Simulation summary

formula, space group, system, functional, remark, result
cubic ordered Ga0.875Al0.125As, "F-43m, #216", "Pt interstitial, chemically ordered alloy, elemental reservoirs (Δμ_i = 0 for all species)", rev-vdW-DF2 with HSE06 band edges, a lower state may be missing; not checked against measurements, "formation energy with the Fermi level at midgap 1.78 eV; energetically most favorable charge state, Fermi level halfway between VBM and CBM 0.00 e"
cubic SrTiO3, Pm-3m, "Cd on Sr's site, with the pure elements as reservoirs", rev-vdW-DF2 with HSE06 band edges, not checked against measurements, "formation energy with the Fermi level at midgap 5.26 eV; energetically most favorable charge state, Fermi level halfway between VBM and CBM 0.00 e"
rhombohedral YOF, R-3m, "Br on F's site, with the pure elements as reservoirs", DFT-HSE06, not checked against measurements, "formation energy with the Fermi level at midgap 5.91 eV; energetically most favorable charge state, Fermi level halfway between VBM and CBM 0.00 e; ΔE_f(q = +2) with the Fermi energy at the VBM 3.78 eV; ΔE_f(q = 0) with the Fermi energy at the VBM 5.91 eV"
cubic ordered Mg0.25Zn0.75Se, "P-43m, #215", "Ru substituting for Zn, chemically ordered alloy, elemental reservoirs (Δμ_i = 0 for all species)", rev-vdW-DF2 with HSE06 band edges, not checked against measurements, "formation energy with the Fermi level at midgap 3.65 eV; energetically most favorable charge state, Fermi level halfway between VBM and CBM 1 e"
tetragonal ordered Ga0.5Al0.5Sb, "P-4m2, #115", "Hf substituting for Al, chemically ordered alloy, elemental reservoirs (Δμ_i = 0 for all species)", DFT-HSE06, a hybrid suits this metal reservoir poorly; not checked against measurements, "formation energy with the Fermi level at midgap 1.52 eV; energetically most favorable charge state, Fermi level halfway between VBM and CBM 1 e; ΔE_f(q = +1) with the Fermi energy at the VBM 0.97 eV; ΔE_f(q = 0) with the Fermi energy at the VBM 1.76 eV"
MgZnSe2, P-4m2, "Pb on Mg's site, an ordered alloy, with the pure elements as reservoirs", rev-vdW-DF2 with HSE06 band edges, not checked against measurements, "formation energy with the Fermi level at midgap 2.77 eV; energetically most favorable charge state, Fermi level halfway between VBM and CBM 0.00 e"
orthorhombic silicon carbodiimide nitride, "Aea2, #41", "vanadium substituting for C, atoms exchanged with reservoirs of the pure elements", rev-vdW-DF2 with HSE06 band edges, not converged with the cell's size; not checked against measurements, "formation energy with the Fermi level at midgap 1.45 eV; energetically most favorable charge state, Fermi level halfway between VBM and CBM 0.00 e"
c-boron monoarsenide, -, "Bi substituting for As, atoms exchanged with reservoirs of the pure elements", DFT-HSE06, not checked against measurements, "formation energy with the Fermi level at midgap 2.53 eV; energetically most favorable charge state, Fermi level halfway between VBM and CBM 0.00 e; ΔE_f(q = 0) with the Fermi energy at the VBM 2.53 eV"
InAl3As4, P-43m, "interstitial Fe, an ordered alloy, with the pure elements as reservoirs", rev-vdW-DF2 with HSE06 band edges, a lower state may be missing; not checked against measurements, "formation energy with the Fermi level at midgap 2.51 eV; energetically most favorable charge state, Fermi level halfway between VBM and CBM 1 e"
tetragonal ordered In0.5Al0.5P, "P-4m2, #115", "Ir substituting for Al, atoms exchanged with reservoirs of the pure elements", DFT-HSE06, a lower state may be missing; a hybrid suits this metal reservoir poorly; not checked against measurements, "formation energy with the Fermi level at midgap 2.33 eV; energetically most favorable charge state, Fermi level halfway between VBM and CBM 0.00 e; ΔE_f(q = +1) with the Fermi energy at the VBM 1.73 eV; ΔE_f(q = 0) with the Fermi energy at the VBM 2.33 eV"
tetragonal barium metatitanate, -, "Er substituting for Ti, atoms exchanged with reservoirs of the pure elements", rev-vdW-DF2 with HSE06 band edges, the perfect host is probably unstable at 0 K; the guest's 4f shell is frozen; not checked against measurements, "formation energy with the Fermi level at midgap 1.10 eV; energetically most favorable charge state, Fermi level halfway between VBM and CBM -1 e"
Al2SbAs, P-4m2, "Ge on As's site, an ordered alloy, with the pure elements as reservoirs", DFT-HSE06, not checked against measurements, "formation energy with the Fermi level at midgap 1.50 eV; energetically most favorable charge state, Fermi level halfway between VBM and CBM -1 e; ΔE_f(q = 0) with the Fermi energy at the VBM 1.97 eV; ΔE_f(q = -1) with the Fermi energy at the VBM 2.17 eV"
HfZrO4, P21, "Cd on Zr's site, an ordered alloy, with the pure elements as reservoirs", DFT-HSE06, a hybrid suits this metal reservoir poorly; not checked against measurements, "formation energy with the Fermi level at midgap 7.74 eV; energetically most favorable charge state, Fermi level halfway between VBM and CBM -2 e; ΔE_f(q = 0) with the Fermi energy at the VBM 11.09 eV; ΔE_f(q = -2) with the Fermi energy at the VBM 13.48 eV"
zincblende cadmium monosulfide, "F-43m, #216", "Be substituting for Cd, atoms exchanged with reservoirs of the pure elements", DFT-HSE06, not checked against measurements, "formation energy with the Fermi level at midgap -0.24 eV; energetically most favorable charge state, Fermi level halfway between VBM and CBM 0.00 e; ΔE_f(q = +2) with the Fermi energy at the VBM -0.34 eV; ΔE_f(q = 0) with the Fermi energy at the VBM -0.24 eV"
MgZn7Se8, F-43m, "Rh on Zn's site, an ordered alloy, on the 4b site with 4 Se neighbours at a mean 2.47 Å, with the pure elements as reservoirs", rev-vdW-DF2 with HSE06 band edges, not checked against measurements, "formation energy with the Fermi level at midgap 2.75 eV; energetically most favorable charge state, Fermi level halfway between VBM and CBM 0.00 e"
triclinic ordered GeSe0.25S0.75, "P-1, #2", "Cu interstitial, chemically ordered alloy, elemental reservoirs (Δμ_i = 0 for all species)", DFT-HSE06, a lower state may be missing; not checked against measurements, "formation energy with the Fermi level at midgap 0.62 eV; energetically most favorable charge state, Fermi level halfway between VBM and CBM 1 e; ΔE_f(q = +1) with the Fermi energy at the VBM -0.19 eV; ΔE_f(q = -1) with the Fermi energy at the VBM 2.17 eV"
cubic ordered Ga0.75Al0.25P, "P-43m, #215", "Au substituting for Al, chemically ordered alloy, elemental reservoirs (Δμ_i = 0 for all species)", r2SCAN with HSE06 band edges, not checked against measurements, "formation energy with the Fermi level at midgap 2.75 eV; energetically most favorable charge state, Fermi level halfway between VBM and CBM -1 e"
zincblende aluminium antimonide, -, "Rh substituting for Al, atoms exchanged with reservoirs of the pure elements", rev-vdW-DF2 with HSE06 band edges, not checked against measurements, "formation energy with the Fermi level at midgap 1.85 eV; energetically most favorable charge state, Fermi level halfway between VBM and CBM 0.00 e"
orthorhombic strontium bismuth tantalum oxide, "Cmc21, #36", "Li substituting for Bi, atoms exchanged with reservoirs of the pure elements", r2SCAN with HSE06 band edges, not checked against measurements, "formation energy with the Fermi level at midgap 0.27 eV; energetically most favorable charge state, Fermi level halfway between VBM and CBM -2 e"
cubic ordered Mg0.75Cd0.25Te, "P-43m, #215", "Pd interstitial, chemically ordered alloy, elemental reservoirs (Δμ_i = 0 for all species)", DFT-HSE06, a lower state may be missing; a hybrid suits this metal reservoir poorly; not checked against measurements, "formation energy with the Fermi level at midgap 0.19 eV; energetically most favorable charge state, Fermi level halfway between VBM and CBM 0.00 e; ΔE_f(q = +1) with the Fermi energy at the VBM -0.28 eV; ΔE_f(q = 0) with the Fermi energy at the VBM 0.19 eV"
rhombohedral Bi2Te3, R-3m, "Si on Bi's site, with the pure elements as reservoirs", r2SCAN+rVV10 with HSE06 band edges, not checked against measurements, "formation energy with the Fermi level at midgap 1.30 eV; energetically most favorable charge state, Fermi level halfway between VBM and CBM -1 e"
monoclinic diarsenic tritelluride, -, "Ni substituting for As, 4i Wyckoff site, 6 Te neighbours, mean distance 2.88 Å, chemical potentials set to the elemental phases", r2SCAN+rVV10 with HSE06 band edges, not checked against measurements, "formation energy with the Fermi level at midgap -0.04 eV; energetically most favorable charge state, Fermi level halfway between VBM and CBM 0.00 e"
monoclinic yttrium aluminum nitride YAl3N4, "Cm, #8", "Bi substituting for Y, chemically ordered alloy, elemental reservoirs (Δμ_i = 0 for all species)", DFT-HSE06, a hybrid suits this metal reservoir poorly; not checked against measurements, "formation energy with the Fermi level at midgap 5.66 eV; energetically most favorable charge state, Fermi level halfway between VBM and CBM 1 e; ΔE_f(q = +2) with the Fermi energy at the VBM 2.05 eV; ΔE_f(q = +1) with the Fermi energy at the VBM 3.79 eV; ΔE_f(q = 0) with the Fermi energy at the VBM 6.11 eV; ΔE_f(q = -1) with the Fermi energy at the VBM 9.73 eV"
cubic ordered In0.75Al0.25As, "P-43m, #215", "Li interstitial, chemically ordered alloy, elemental reservoirs (Δμ_i = 0 for all species)", DFT-HSE06, a lower state may be missing; not checked against measurements, "formation energy with the Fermi level at midgap -0.96 eV; energetically most favorable charge state, Fermi level halfway between VBM and CBM 1 e; ΔE_f(q = +1) with the Fermi energy at the VBM -1.48 eV"